With DFT (r2SCAN), we obtain for Ga-for-Si substitution at the abrupt interface of SiO2 with (001)-oriented Si (1.69×10¹⁴/cm²) (remark: a nearly equal site gives another shift; includes band bending; an idealized interface; this method failed its lab check) an upward shift of the SiO2 band edges relative to silicon caused by the dopant of 0.29 eV. With HSE06 with spin–orbit coupling, we obtain for In0.5625Ga0.4375As/InP0.8125Sb0.1875 on InP(001) a conduction band step from In0.5625Ga0.4375As to InP0.8125Sb0.1875 of 0.255 eV, a valence band step from InP0.8125Sb0.1875 to In0.5625Ga0.4375As of -0.043 eV, a theoretical band gap E_g of In0.5625Ga0.4375As of 0.601 eV and a theoretical band gap E_g of InP0.8125Sb0.1875 of 0.813 eV. With r2SCAN with hybrid band edges, we obtain for amorphous B0.6Sc0.4O1.5 on GaN (remark: a learned potential made the glass) a valence band offset (barrier for holes from GaN into B0.6Sc0.4O1.5) of 1.434 eV. Calculations on crystalline NbRu on amorphous Al2O3 with 4.5 O/nm² between them with r2SCAN with HSE06 band edges (remark: a learned potential made the glass; doubtful) yield a Schottky barrier Φ_p of 3.863 eV.